DFT results

Q: What does GGA-PBEsol give for a CoCu3Al6(11-20) slab in P3m1, trigonal (8.1 Å film)?
A: The density of states within about 0.2 eV of the Fermi energy is 0.341 states/eV per atom.

Q: What does HSE give for BaZn2AlSn in I4mm?
A: The density of states within about 0.2 eV of the Fermi energy is 0.297 states/eV per atom.

Task: estimate the BEEF-vdW result for a (10-10)-cut slab of CoAuSn4 (about 8 Å thick ({211} on the underlying cubic axes), with In for the outermost Sn) (remark: doubtful: a label or description may not fit the structure that was computed).
Answer: density of states within about 0.2 eV of the Fermi energy 0.611 states/eV per atom

Task: estimate the GGA-PBEsol result for a Sc5PtAu4(110) slab in P4/mmm, tetragonal (9.4 Å film) (remark: doubtful).
Answer: density of states within about 0.2 eV of the Fermi energy 0.838 states/eV per atom

Task: estimate the r²SCAN result for an InAu3Sn3(10-11) slab in R-3, rhombohedral (13.1 Å film).
Answer: density of states within about 0.2 eV of the Fermi energy 0.416 states/eV per atom

Q: What does mBEEF give for a HfAuIn(001) slab in Cmcm, orthorhombic (5.1 Å film)?
A: The density of states within about 0.2 eV of the Fermi energy is 0.758 states/eV per atom.

Task: estimate the r²SCAN result for the (11-20) surface of Mn3N in P-6m2 (3.8 Å film) (remark: doubtful).
Answer: density of states within about 0.2 eV of the Fermi energy 0.277 states/eV per atom, spin polarization near EF 58.22 % and maximum site-projected spin moment 4.097 μB

Q: What does r²SCAN give for a Pd5Te(100) slab in Cmmm, orthorhombic (8.1 Å film)?
A: The density of states within about 0.2 eV of the Fermi energy is 0.833 states/eV per atom.

Task: estimate the r²SCAN result for Ba3Al2Sn2 in Immm, orthorhombic.
Answer: density of states within about 0.2 eV of the Fermi energy 0.328 states/eV per atom

Q: What does GGA-PBEsol give for a (100)-cut slab of BaRhPdSb2 (about 9 Å thick (on the ordered crystal's own axes), with Co for the outermost Rh)?
A: The density of states within about 0.2 eV of the Fermi energy is 0.752 states/eV per atom, the spin polarization near EF is -20.51 % and the maximum site-projected spin moment is 0.847 μB.

Q: What does r2SCAN+rVV10 give for NaBa2RuO6 in Fm-3m?
A: The density of states within about 0.2 eV of the Fermi energy is 0.455 states/eV per atom, the spin polarization near EF is 94.00 % and the maximum site-projected spin moment is 0.608 μB.

Q: What does GGA-PBEsol give for a ZrTaAg(100) slab in P4/nmm, tetragonal (5.1 Å film)?
A: The density of states within about 0.2 eV of the Fermi energy is 1.063 states/eV per atom.

Task: estimate the HSE result for a Co8In(001) slab in I4/mmm, tetragonal (5.3 Å film) (remark: doubtful: the cells may be in different spin or electronic states, so their differences needn't come from the stated change).
Answer: density of states within about 0.2 eV of the Fermi energy 0.134 states/eV per atom, spin polarization near EF 66.91 % and maximum site-projected spin moment 2.265 μB

Q: What does LDA (VWN) give for a two-dimensional structure of ScGeSe3 in Cmc2_1, orthorhombic (1 layer)?
A: The density of states within about 0.2 eV of the Fermi energy is 0.278 states/eV per atom.

Task: estimate the GGA-PBEsol result for the (001) surface of Hf2RuAu6 in C2/m (18.5 Å film).
Answer: density of states within about 0.2 eV of the Fermi energy 0.358 states/eV per atom

Task: estimate the HSE result for a Sr4Sb2N(100) slab in I4/mmm, tetragonal (12.6 Å film).
Answer: density of states within about 0.2 eV of the Fermi energy 0.593 states/eV per atom

Task: estimate the rMS-RPBEl result for a LaCuCoP2(100) slab in I-4m2, tetragonal (7.9 Å film).
Answer: density of states within about 0.2 eV of the Fermi energy 0.607 states/eV per atom

Task: estimate the r²SCAN result for a La5NiTe2(100) slab in Pbam, orthorhombic (8.1 Å film).
Answer: density of states within about 0.2 eV of the Fermi energy 1.345 states/eV per atom

Q: What does HISS give for CoIn in P6/mmm, hexagonal?
A: The density of states within about 0.2 eV of the Fermi energy is 0.217 states/eV per atom, the spin polarization near EF is -3.29 % and the maximum site-projected spin moment is 1.878 μB.

Q: What does BEEF-vdW give for an In2Au2Sn(010) slab in P2_1/m, monoclinic (4.7 Å film)?
A: The density of states within about 0.2 eV of the Fermi energy is 0.696 states/eV per atom.

Task: estimate the BEEF-vdW result for a Rh4PtAl5(110) slab in P4/mmm, tetragonal (6.2 Å film).
Answer: density of states within about 0.2 eV of the Fermi energy 0.467 states/eV per atom

Q: What does HSE give for a (100)-cut slab of CaFe2SiP (about 8 Å thick, with Ba for the outermost Ca)?
A: The density of states within about 0.2 eV of the Fermi energy is 0.174 states/eV per atom, the spin polarization near EF is 49.23 % and the maximum site-projected spin moment is 2.773 μB.

Task: estimate the optB88-vdW result for an Y3Pt2PdIn2Sn(010) slab in Amm2, orthorhombic (13.3 Å film) (remark: doubtful).
Answer: density of states within about 0.2 eV of the Fermi energy 0.630 states/eV per atom

Task: estimate the HSE result for Zr5Ru4Ni in P4/mmm, tetragonal.
Answer: density of states within about 0.2 eV of the Fermi energy 0.486 states/eV per atom